Computed values

Mn₂CoInC (P4/mmm)
functional: r²SCAN
net magnetization: 1.41 T
spin polarisation at the Fermi level: -28 %

K₂Cr₂US₆ (C2/m)
functional: r²SCAN
net magnetization: 0.35 T

HfTiZn₃ (Cmcm)
functional: r²SCAN
net magnetization: 0.095 T
spin polarisation at the Fermi level: 1 %

Ti₄WAu₃ (P4/mmm)
functional: r²SCAN
net magnetization: 0.24 T
spin polarisation at the Fermi level: 23 %

NaCaVCl₆ (P3̄1c)
functional: r2SCAN+U+rVV10
net magnetization: 0.11 T

BaFe(PO4)2 (C2/m)
functional: r2SCAN+U
net magnetization: 0.29 T
spin polarisation at the Fermi level: 92 %

ScCoZn (Imma)
functional: r²SCAN
net magnetization: 0.30 T
spin polarisation at the Fermi level: -19 %

Li₂PuCl₆ (P4₂/mnm)
functional: r2SCAN+U
net magnetization: 0.21 T

TlCaVCl₆ (P312)
functional: r2SCAN+U+rVV10
net magnetization: 0.089 T

hcp Ni
functional: r²SCAN
net magnetization: 0.80 T
spin polarisation at the Fermi level: -81 %
measured: Ni (Fm-3m): saturation magnetisation 0.641 T

Na₃AgF₆ (P2₁/c)
functional: r²SCAN
net magnetization: 0.18 T

FeCoPd2 (P4/mmm)
functional: r²SCAN
net magnetization: 1.29 T
spin polarisation at the Fermi level: -42 %

VMn2CoIr2Ga2 (P-4m2)
functional: r²SCAN
net magnetization: 0.54 T
spin polarisation at the Fermi level: 7 %

Na₃NpF₇ (Cm)
functional: r2SCAN+U
net magnetization: 0.21 T

NH₄CuPO₄·H₂O (Pmn2₁)
functional: r2SCAN+U+rVV10
net magnetization: 0.10 T

TlCeSn2Br8 (P2/m)
functional: r2SCAN+U
net magnetization: 0.026 T

TiVWCo₉ (R3m)
functional: r²SCAN
net magnetization: 0.50 T
spin polarisation at the Fermi level: -87 %

CoPt₅ (Cmmm)
functional: r²SCAN
net magnetization: 0.47 T
spin polarisation at the Fermi level: -4 %

CsRb₂AgF₅ (Immm)
functional: r²SCAN
net magnetization: 0.063 T
spin polarisation at the Fermi level: -100 %

RhPt₃ (Pm3̄m)
functional: r²SCAN
net magnetization: 0.40 T
spin polarisation at the Fermi level: -3 %

NiH₂P₂O₆·6H₂O (P2₁/c)
functional: r2SCAN+U+rVV10
net magnetization: 0.093 T

CaYNi10 (Pmmm)
functional: r²SCAN
net magnetization: 0.32 T
spin polarisation at the Fermi level: -60 %

Rb₃Mg₂PuBr₉ (P3̄m1)
functional: r2SCAN+rVV10
net magnetization: 0.14 T
spin polarisation at the Fermi level: 89 %

RbK₂CeF₈ (I4̄m2)
functional: r²SCAN
net magnetization: 0.053 T
spin polarisation at the Fermi level: -100 %